DFT results

compound & case & method & remark & result \\
\hline
Nb_6 cluster on uncovered β-Mo$_2$N(001) & lowest-energy flat-lying configuration & PBEsol & - & minimum Nb-Nb interatomic distance in the cluster 2.49 angstrom; shortest bond length to surface N 2.01 angstrom; Bader net charge on the supported cluster (positive = electron-deficient) 1.69 e; Σm_Hirshfeld over the cluster atoms (spin only) 0.0 μ_B; binding energy of the cluster to the surface, relative to the free cluster in the same frozen geometry (positive if bound) 20.87 eV \\
adsorbed Nb 6-mer on clean rutile-type TiO$_2$(110) & lowest-energy flat-lying configuration & r2SCAN+rVV10 & depends on the slab's thickness & minimum Nb-Nb interatomic distance in the cluster 2.46 angstrom; shortest bond length to surface O 2.03 angstrom; Bader net charge on the supported cluster (positive = electron-deficient) 4.51 e; Σm_Hirshfeld over the cluster atoms (spin only) 2.6 μ_B; binding energy of the cluster to the surface, relative to the free cluster in the same frozen geometry (positive if bound) 18.44 eV \\
cluster of 3 Nb atoms on the bare GaAs(110) surface & lowest-energy flat-lying configuration & r2SCAN+rVV10 & an atom lies within the surface; the flat form isn't level & minimum Nb-Nb interatomic distance in the cluster 2.56 angstrom; shortest bond length to surface As 2.53 angstrom; Bader net charge on the supported cluster (positive = electron-deficient) 2.48 e; Σm_Hirshfeld over the cluster atoms (spin only) 0.4 μ_B; binding energy of the cluster to the surface, relative to the free cluster in the same frozen geometry (positive if bound) 10.31 eV \\